methylated amorphous SiO2 (a model of SiOCH), with 2.8 Si-CH3 and 1.4 OH per nm², carrying the product of C-H* + RuO4 → C-(RuO4·H)*, reaction RuO2(OH)(μ-O)* + H2 → RuHO(OH)2(μ-O)*, surface cell area 1.45 nm², p = 10 Pa by transition-state theory on ωB97M-V//r2SCAN+rVV10 (remark: not checked against measurements; one patch of a glass that a learned potential made; the product can fall back, so it assumes a further step that takes 1 s; the slab may have a lower form) -> log10 of the net rate per site in s⁻¹, ignoring competing reactions (150 °C) -12.7, log10 of the net rate per site in s⁻¹, ignoring competing reactions (250 °C) -9.8, log10 of the net rate per site in s⁻¹, ignoring competing reactions (350 °C) -7.8, log10 of the net rate per site in s⁻¹, ignoring competing reactions (450 °C) -6.4
a-Si3N4 slab terminated by NH2 (4.3 nm⁻²) and NH (4.3 nm⁻²), reaction N-H* + Hf(NEtMe)4 → N-Hf(NEtMe)3* + HNEtMe (Hf(NEtMe)4 = tetrakis(ethylmethylamido)hafnium) at a full inhibitor layer of butanal (bound by butanal → C4H8O*; 0.9 per nm²), surface cell area 1.16 nm², p = 10 Pa by transition-state theory on rev-vdW-DF2//r2SCAN+rVV10 (remark: not checked against measurements; crowded by its periodic images; its edge-sharing tetrahedra may be unusually reactive; one patch of a glass that a learned potential made; the slab has a lower form; with estimated vibrations) -> log10 of the net rate per site in s⁻¹, ignoring competing reactions (150 °C) 0.3, log10 of the net rate per site in s⁻¹, ignoring competing reactions (250 °C) -0.8, log10 of the net rate per site in s⁻¹, ignoring competing reactions (350 °C) -1.6
a-HfO2 (6.7 OH/nm²), reaction [C2H3O2]* + HfCp2Me2 → Me* + [C2H3O2]Hf(C5H5)2Me* (HfCp2Me2 = bis(cyclopentadienyl)dimethylhafnium) at a full inhibitor layer of acetic acid (bound by AcOH + OH* → C2H3O2* + H2O; 6.7 per nm²), less one molecule per cell,, surface cell area 1.19 nm², p = 10 Pa by transition-state theory on rev-vdW-DF2//r2SCAN+rVV10 (remark: not checked against measurements; an unconfirmed saddle; one patch of a glass that a learned potential made; the product can fall back, so it assumes a further step that takes 1 s; with estimated vibrations) -> log10 of the net rate per site in s⁻¹, ignoring competing reactions (150 °C) -24.6, log10 of the net rate per site in s⁻¹, ignoring competing reactions (250 °C) -22.9, log10 of the net rate per site in s⁻¹, ignoring competing reactions (350 °C) -21.7
clean Mo(110) surface, reaction [CH3O3S]* + MoO2Cl2 → Cl* + [CH3O3S]MoO2Cl* at a full inhibitor layer of methanesulfonic acid (bound by MeSO3H → CH3SO3* + ½ H2; 5.9 per nm²), surface cell area 1.54 nm², p = 10 Pa by transition-state theory on optB88-vdW//r2SCAN+rVV10 (remark: not checked against measurements; a product has no bond to the surface, and might desorb; the product can fall back, so it assumes a further step that takes 1 s; the top may be a constrained point on the way into the layer; with estimated vibrations) -> log10 of the net rate per site in s⁻¹, ignoring competing reactions (250 °C) -11.9, log10 of the net rate per site in s⁻¹, ignoring competing reactions (400 °C) -11.6, log10 of the net rate per site in s⁻¹, ignoring competing reactions (550 °C) -12.1
bare TiN(100), reaction MoCl5 → MoCl4* + Cl* at a full inhibitor layer of butanal (bound by butanal → C4H7O* + ½ H2; 5.6 per nm²), less one molecule per cell,, 1.78 nm² cell, gas at 10 Pa by transition-state theory on optB88-vdW//r2SCAN+rVV10 (remark: not checked against measurements; a product has no bond to the surface, and might desorb; from a constrained structure, not a true saddle; its electronic state is in doubt; the adsorbed precursor is ionized, so this holds only at about one per cell; the product can fall back, so it assumes a further step that takes 1 s; with estimated vibrations) -> log10 of the net rate per site in s⁻¹, ignoring competing reactions (250 °C) 2.0, log10 of the net rate per site in s⁻¹, ignoring competing reactions (400 °C) -0.2, log10 of the net rate per site in s⁻¹, ignoring competing reactions (550 °C) -2.8
a-Al2O3 (7.2 OH/nm²), reaction O-H* + MoO2Cl2 → O-MoO2Cl* + HCl at a full inhibitor layer of 1-octanethiol (bound by OctSH + OH* → C8H17S* + H2O; 4.5 per nm²), less one molecule per cell,, surface cell area 1.11 nm², p = 10 Pa by transition-state theory on optB88-vdW//r2SCAN+rVV10 (remark: not checked against measurements; one patch of a glass that a learned potential made; the slab has a lower form; with estimated vibrations) -> log10 of the net rate per site in s⁻¹, ignoring competing reactions (250 °C) -0.7, log10 of the net rate per site in s⁻¹, ignoring competing reactions (400 °C) -0.6, log10 of the net rate per site in s⁻¹, ignoring competing reactions (550 °C) -0.5
amorphous WO3, OH coverage 4.1 nm⁻² (native WOx model), reaction Ru(EtCp)2 → Ru(EtCp)* + EtCp* (Ru(EtCp)2 = bis(ethylcyclopentadienyl)ruthenium), surface cell area 1.46 nm², p = 10 Pa by transition-state theory on r2SCAN+rVV10 (remark: this method missed its lab check on sticking probabilities; a higher saddle may lie on the way; one patch of a glass that a learned potential made; the product can fall back, so it assumes a further step that takes 1 s; the saddle covers only part of the step; with estimated vibrations) -> log10 of the net rate per site in s⁻¹, ignoring competing reactions (150 °C) -23.6, log10 of the net rate per site in s⁻¹, ignoring competing reactions (250 °C) -21.8, log10 of the net rate per site in s⁻¹, ignoring competing reactions (350 °C) -20.6, log10 of the net rate per site in s⁻¹, ignoring competing reactions (450 °C) -19.7
bare Ru(0001), reaction AlMe2(OiPr) → AlMe(OiPr)* + Me* (AlMe2(OiPr) = isopropoxodimethylaluminium) at a full inhibitor layer of acetylacetone (enol) (bound by Hacac → C5H7O2* + ½ H2; 2.5 per nm²), less one molecule per cell,, 1.57 nm² cell, gas at 10 Pa by transition-state theory on rev-vdW-DF2//r2SCAN+rVV10 (remark: not checked against measurements; other bonds change too; with estimated vibrations) -> log10 of the net rate per site in s⁻¹, ignoring competing reactions (150 °C) 4.4, log10 of the net rate per site in s⁻¹, ignoring competing reactions (250 °C) 4.3, log10 of the net rate per site in s⁻¹, ignoring competing reactions (350 °C) 4.3
clean W(110) surface, reaction [S]* + Hf(NMe2)4 → NMe2* + [S]Hf(NMe2)3* (Hf(NMe2)4 = tetrakis(dimethylamido)hafnium) at a full inhibitor layer of butanethiol (bound by BuSH → C4H9* + S* + ½ H2; 2.7 per nm²), surface cell area 1.48 nm², p = 10 Pa by transition-state theory on r2SCAN+rVV10 (remark: not checked against measurements; from a constrained structure, not a true saddle; the product can fall back, so it assumes a further step that takes 1 s; the separated products may be too high; with estimated vibrations) -> log10 of the net rate per site in s⁻¹, ignoring competing reactions (150 °C) -18.3, log10 of the net rate per site in s⁻¹, ignoring competing reactions (250 °C) -18.6, log10 of the net rate per site in s⁻¹, ignoring competing reactions (350 °C) -18.7
amorphous Si2N2O substrate exposing 1.7 NH2, 3.4 OH and 3.4 NH sites per square nanometer, reaction N-H* + GeH4 → N-GeH3* + H2, surface cell area 1.18 nm², p = 10 Pa by transition-state theory on optB88-vdW//r2SCAN+rVV10 (remark: r2SCAN+rVV10 missed its lab check on sticking probabilities; its edge-sharing tetrahedra may be unusually reactive; one patch of a glass that a learned potential made; the slab has a lower form; with estimated vibrations) -> log10 of the net rate per site in s⁻¹, ignoring competing reactions (150 °C) -16.5, log10 of the net rate per site in s⁻¹, ignoring competing reactions (250 °C) -13.3, log10 of the net rate per site in s⁻¹, ignoring competing reactions (350 °C) -11.0, log10 of the net rate per site in s⁻¹, ignoring competing reactions (450 °C) -9.3
wz-CoO(0001) with 5.7 bridging OH nm⁻², as a model of the native oxide on cobalt, reaction HfCl4 → HfCl3* + Cl* at a full inhibitor layer of acetylacetone (enol) (bound by Hacac + OH* → C5H7O2* + H2O; 2.8 per nm²), surface cell area 1.40 nm², p = 10 Pa by transition-state theory on rev-vdW-DF2//r2SCAN+rVV10 (remark: not checked against measurements; an unconfirmed saddle; other bonds change too; the product can fall back, so it assumes a further step that takes 1 s; this method nearly closes the oxide's gap; with estimated vibrations) -> log10 of the net rate per site in s⁻¹, ignoring competing reactions (150 °C) 4.0, log10 of the net rate per site in s⁻¹, ignoring competing reactions (250 °C) 3.7, log10 of the net rate per site in s⁻¹, ignoring competing reactions (350 °C) 3.4
AlN(0001) with three NH2 and one NH3 per four surface Al atoms, reaction N-H* + MoOCl4 → N-MoOCl3* + HCl, surface cell area 1.00 nm², p = 10 Pa by transition-state theory on rev-vdW-DF2//r2SCAN+rVV10 (remark: this method missed its lab check on sticking probabilities; an electron probably moves on adsorption; other bonds change too; the adsorbed by-product has given its proton to another atom; the adsorbed molecule is an ion; the polar slab has an unscreened field) -> log10 of the net rate per site in s⁻¹, ignoring competing reactions (150 °C) -1.0, log10 of the net rate per site in s⁻¹, ignoring competing reactions (250 °C) -1.0, log10 of the net rate per site in s⁻¹, ignoring competing reactions (350 °C) -1.0, log10 of the net rate per site in s⁻¹, ignoring competing reactions (450 °C) -1.0
Cl-terminated Si0.5Ge0.5(100)-(2×1) (one Cl per dimer atom), reaction Cl* + B2H6 → H* + B2H5Cl, surface cell area 1.22 nm², p = 10 Pa by transition-state theory on HSE06-D3(BJ)//r2SCAN+rVV10 (remark: r2SCAN+rVV10 missed its lab check on sticking probabilities; a lower path may exist; one random arrangement of the alloy) -> log10 of the net rate per site in s⁻¹, ignoring competing reactions (150 °C) -16.8, log10 of the net rate per site in s⁻¹, ignoring competing reactions (250 °C) -13.3, log10 of the net rate per site in s⁻¹, ignoring competing reactions (350 °C) -11.0, log10 of the net rate per site in s⁻¹, ignoring competing reactions (450 °C) -9.2
a-Ta2O5 (4.7 OH/nm²), reaction O-H* + Hf(NMe2)4 → O-Hf(NMe2)3* + HNMe2 (Hf(NMe2)4 = tetrakis(dimethylamido)hafnium) at a full inhibitor layer of aniline (bound by aniline + OH* → C6H6N* + H2O; 3.9 per nm²), less one molecule per cell,, surface cell area 1.27 nm², p = 10 Pa by transition-state theory on rev-vdW-DF2//r2SCAN+rVV10 (remark: not checked against measurements; from a constrained structure, not a true saddle; one patch of a glass that a learned potential made; the slab has a lower form; the top may be a constrained point on the way into the layer; with estimated vibrations) -> log10 of the net rate per site in s⁻¹, ignoring competing reactions (150 °C) -3.6, log10 of the net rate per site in s⁻¹, ignoring competing reactions (250 °C) -4.2, log10 of the net rate per site in s⁻¹, ignoring competing reactions (350 °C) -4.6
bare Cu(111), reaction [C2H5O]* + MoCl5 → Cl* + [C2H5O]MoCl4* at a full inhibitor layer of ethanol (bound by EtOH → C2H5O* + ½ H2; 4.7 per nm²), 1.48 nm² cell, gas at 10 Pa by transition-state theory on rev-vdW-DF2//r2SCAN+rVV10 (remark: not checked against measurements; no saddle was found; the product can fall back, so it assumes a further step that takes 1 s; the products lie above the transition state; with estimated vibrations) -> log10 of the net rate per site in s⁻¹, ignoring competing reactions (250 °C) 3.8, log10 of the net rate per site in s⁻¹, ignoring competing reactions (400 °C) 3.2, log10 of the net rate per site in s⁻¹, ignoring competing reactions (550 °C) 1.5
Cu2O(100) with bridging OH at an areal density of 5.6/nm², standing in for copper's native oxide, reaction HfCl4 → HfCl3* + Cl* at a full inhibitor layer of 3-hexyne (bound by hexyne + H* → C6H11*; 2.8 per nm²), less one molecule per cell,, surface cell area 1.43 nm², p = 10 Pa by transition-state theory on r2SCAN+rVV10 (remark: not checked against measurements; from a constrained structure, not a true saddle; the product can fall back, so it assumes a further step that takes 1 s; with estimated vibrations) -> log10 of the net rate per site in s⁻¹, ignoring competing reactions (150 °C) 3.5, log10 of the net rate per site in s⁻¹, ignoring competing reactions (250 °C) 2.9, log10 of the net rate per site in s⁻¹, ignoring competing reactions (350 °C) 1.2
OH-passivated 4H-SiC(0001) (one Si–OH bond per topmost Si), reaction OH* + aniline → NHPh* + H2O, surface cell area 0.98 nm², p = 10 Pa by transition-state theory on rev-vdW-DF2//r2SCAN+rVV10 (remark: this method missed its lab check on sticking probabilities; a higher saddle may lie on the way; an unconfirmed saddle; on the hexagonally stacked one of this polytype's two terraces; with estimated vibrations) -> log10 of the net rate per site in s⁻¹, ignoring competing reactions (150 °C) -33.2, log10 of the net rate per site in s⁻¹, ignoring competing reactions (250 °C) -26.9, log10 of the net rate per site in s⁻¹, ignoring competing reactions (350 °C) -22.6, log10 of the net rate per site in s⁻¹, ignoring competing reactions (450 °C) -19.4
a-TiO2 (4.1 OH/nm²), reaction O-H* + Ru(EtCp)2 → O-Ru(EtCp)* + EtCpH (Ru(EtCp)2 = bis(ethylcyclopentadienyl)ruthenium) at a full inhibitor layer of 3-hexyne (bound by hexyne + H* → C6H11*; 2.7 per nm²), less one molecule per cell,, surface cell area 1.46 nm², p = 10 Pa by transition-state theory on rev-vdW-DF2//r2SCAN+rVV10 (remark: not checked against measurements; an unconfirmed saddle; one patch of a glass that a learned potential made; the separated products may be too high; with estimated vibrations) -> log10 of the net rate per site in s⁻¹, ignoring competing reactions (150 °C) -17.1, log10 of the net rate per site in s⁻¹, ignoring competing reactions (250 °C) -14.1, log10 of the net rate per site in s⁻¹, ignoring competing reactions (350 °C) -12.1
hydroxylated m-ZrO2(-111) slab carrying 4.5 bridging OH per nm², reaction O-H* + Mo(NMe2)4 → O-Mo(NMe2)3* + HNMe2 (Mo(NMe2)4 = tetrakis(dimethylamido)molybdenum), surface cell area 1.33 nm², p = 10 Pa by transition-state theory on HSE06-D3(BJ)//r2SCAN+rVV10 (remark: r2SCAN+rVV10 missed its lab check on sticking probabilities; a lower path may exist; includes a rearrangement of the surface; its electronic state is in doubt) -> log10 of the net rate per site in s⁻¹, ignoring competing reactions (150 °C) 3.9, log10 of the net rate per site in s⁻¹, ignoring competing reactions (250 °C) 3.3, log10 of the net rate per site in s⁻¹, ignoring competing reactions (350 °C) 1.9, log10 of the net rate per site in s⁻¹, ignoring competing reactions (450 °C) 0.9
dimerized Si(100)-(2×1) surface saturated with one H atom per dimer atom, reaction Si-H* + EtOH → Si-OEt* + H2 (EtOH = ethanol), surface cell area 1.18 nm², p = 10 Pa by transition-state theory on HSE06-D3(BJ)//r2SCAN+rVV10 (remark: r2SCAN+rVV10 missed its lab check on sticking probabilities; with estimated vibrations) -> log10 of the net rate per site in s⁻¹, ignoring competing reactions (150 °C) -12.5, log10 of the net rate per site in s⁻¹, ignoring competing reactions (250 °C) -10.0, log10 of the net rate per site in s⁻¹, ignoring competing reactions (350 °C) -8.3, log10 of the net rate per site in s⁻¹, ignoring competing reactions (450 °C) -7.0
clean (001) surface of C54-type TiSi2, reaction Ru(tmm)(CO)3 → Ru(CO)3* + tmm* (Ru(tmm)(CO)3 = tricarbonyl(trimethylenemethane)ruthenium) at a full inhibitor layer of butanethiol (bound by BuSH → C4H9S* + H*; 5.1 per nm²), less one molecule per cell,, surface cell area 1.57 nm², p = 10 Pa by transition-state theory on r2SCAN+rVV10 (remark: not checked against measurements; from a constrained structure, not a true saddle; the final products' energy is unknown; the slab has a lower form; with estimated vibrations) -> log10 of the net rate per site in s⁻¹, ignoring competing reactions (150 °C) -41.7, log10 of the net rate per site in s⁻¹, ignoring competing reactions (250 °C) -34.2, log10 of the net rate per site in s⁻¹, ignoring competing reactions (350 °C) -29.0
clean Co(0001) surface, reaction [C2H5O]* + Ru(EtCp)2 → EtCp* + [C2H5O]Ru(EtCp) (Ru(EtCp)2 = bis(ethylcyclopentadienyl)ruthenium) at a full inhibitor layer of ethanol (bound by EtOH → C2H5O* + ½ H2; 5.4 per nm²), surface cell area 1.47 nm², p = 10 Pa by transition-state theory on r2SCAN+rVV10 (remark: not checked against measurements; a higher saddle may lie on the way; an inhibitor lifts off the surface, over an unknown barrier; an unconfirmed saddle; with estimated vibrations) -> log10 of the net rate per site in s⁻¹, ignoring competing reactions (150 °C) -35.1, log10 of the net rate per site in s⁻¹, ignoring competing reactions (250 °C) -28.6, log10 of the net rate per site in s⁻¹, ignoring competing reactions (350 °C) -24.2